DFT results

PET-OMat-S (machine-learned potential) predicts that a neutral Fe vacancy (next to 6 Fe and 2 Pt) in PtFe7 [Im-3m] (32-atom supercell, Pt-rich conditions) has an energy of formation of 1.71 eV.
HISS predicts that the (0 1 0) surface of MoW5Ta6 [Immm] (13.6 Å thin film) has a work function Φ of 5.06 eV.
PBEsol predicts that the (110) surface of Ca2YAg [P4mm] (10.3 Å film) has a work function Φ of 2.96 eV.
MACE-MPA-0 (machine-learned potential) predicts that a neutral Ga-on-Sb antisite defect (next to 6 Ga) in ordered In0.5Ga0.5P0.25Sb0.75 [R-3m] (pure-element reservoirs, 32-atom supercell) has an energy of formation of 0.05 eV.
r2SCAN predicts that the (1 0 0) surface of Sn4CoFe [I422] (12.6 Å thin film) has a total magnetic moment per atom of 0.56 μB/atom.
PET-OMAD-S (machine-learned potential) gives Nb2Si3C5 [P3m1] a ΔH_f of 0.05 eV atom⁻¹.
MACE-MPA-0 (machine-learned potential) predicts that Sc6As2PSb3 [C2/m] has a ΔH_f of -1.16 eV atom⁻¹.
HSE06+D3(BJ) predicts that a sheet of TaSe2 [Cmce] (3 layers) has a DOS within ~0.2 eV of E_F of 0.679 states/eV per atom.
r2SCAN gives ordered Rb0.5Li0.5Br [P4/nmm] a calculated maximum gap around the Fermi energy of 4.668 eV and a calculated HOMO-LUMO energy gap ΔE_HL of 4.668 eV.
optB88-vdW predicts that a neutral H interstitial defect in AlZn7 [C2/m] (supercell size: 32 atoms) (remark: doubtful) has a DOS within ~0.4 eV of E_F of 0.308 states/eV per atom.
r2SCAN predicts that Cu at the Mg position in Mg2SrF6 [P-31m] (1-in-6 replacement) has a total spin magnetic moment of the cell of 1 μ_B and a maximum site-projected spin moment of 0.788 μ_B.
LDA gives YTiCu2Pd4 [Pmm2] (remark: doubtful: it includes the strain energy of another functional's geometry) an enthalpy of mixing ΔH_mix from the Pmm2 end members YTiPd6 and YTiCu6 of -40.26 meV per atom.
PBEsol predicts that N at the S position in AuTa14S2 [R-3] (1-in-4 replacement) has a DOS within ~0.4 eV of E_F of 0.714 states/eV per atom.
PET-OMat-S (machine-learned potential) gives a neutral Ti-on-Hf antisite defect in TiHfGe [P4/nmm] (pure-element reservoirs, 24-atom supercell) an energy of formation of 0.33 eV.
PBEsol gives a slab model of the (10-10) surface of CuMg5 (approximately 9 Å in thickness, {11-20}-oriented with respect to the parent hexagonal axes) a lattice parameter a of 4.819 Å, a b lattice parameter of 5.299 Å, a mean nearest-neighbour distance of 2.906 Å and a distance between the outermost atomic planes of 7.641 Å.
r2SCAN+D3(BJ) predicts that K at the Nb position in pyrochlore calcium pyroniobate (1-in-8 replacement) has a total spin magnetic moment of the cell of 4 μ_B and a maximum site-projected spin moment of 0.549 μ_B.
r2SCAN predicts that Sn4Se4S [Cm] has a ρ_calc of 5.620 g/cc, a mean nearest-neighbour distance of 2.771 Å, a lattice parameter a of 12.95 Å, a b lattice parameter of 5.795 Å, a unit-cell parameter c of 9.108 Å and a cell angle beta (conventional cell) of 134.6 deg.
LDA predicts that Zn4Mg2S5Se [Cm] has a calculated maximum gap around the Fermi energy of 1.919 eV and a calculated HOMO-LUMO energy gap ΔE_HL of 1.919 eV.
HISS gives Cu at the Au position in AuCo2Hf5 [I4/mcm] (1-in-4 replacement) a DOS within ~0.4 eV of E_F of 0.585 states/eV per atom.
LDA predicts that zeta-Sn3Cu10 [P6_3/m] has a DOS within ~0.4 eV of E_F of 0.219 states/eV per atom.
PBEsol gives Ga3PtSc2YGe2 [Amm2] a calculated electronic band gap of 0.00 eV.
r2SCAN+SOC gives the (1 1 0) surface of RuTa5 [P4/mmm] (4.5 Å thin film) a work function Φ of 4.53 eV.
HSE06 predicts that N at the O position (3-fold site) in Ni4MgO8 [R-3m] (3.12% N doping) has a calculated maximum gap around the Fermi energy of 1.511 eV, a calculated HOMO-LUMO energy gap ΔE_HL of 0.000 eV, a total spin magnetic moment of the cell of 7 μ_B and a maximum site-projected spin moment of 1.600 μ_B.
PET-OMat-S (machine-learned potential) predicts that Nb at the Sc position (next to 6 Ag, 2 Bi and 6 Sc) in BiAg5Sc6 [C2/m] (1-in-12 replacement) has a substitutional energy of 1.67 eV.